Within hybrid DFT (HSE06), a neutral Sc vacancy (site 1 of 2) in Y2Sc2InN5 (R3m) (30-atom cell) (remark: doubtful: the moment doesn't fit the electron count, so bands are partly filled on this k-mesh) is found to have a theoretical maximum gap around the Fermi energy of 1.564 eV, a theoretical HOMO-LUMO gap of 0.000 eV, a total spin moment per cell of 2.5 Bohr magnetons and a largest atomic spin magnetic moment of 0.374 Bohr magnetons. Within PBE0@PBE, a neutral O vacancy (4-fold site) in InAl3O6 (R3) (40-atom cell) is found to have a theoretical maximum gap around the Fermi energy of 4.266 eV and a theoretical HOMO-LUMO gap of 4.266 eV.